First-principles data

crystal & symmetry & system & method & result \\
\hline
rhombohedral intermetallic AgAl4(10-11) surface & R-3m, #166 & 5.0-Å-thick slab & DFT-PBEsol & work function φ 4.4 eV \\
trigonal Na2Li2Se3S & P3m1, #156 & - & revPBE & formation energy per atom -0.9 eV/atom \\